First-principles data

When the copper tin sulfide Cu₅Sn₂S₇ [C2, no. 5] (r2SCAN structure, axes b < c < a) is calculated with LAK, the mean Fermi velocity is 2.87 ×10⁵ m/s.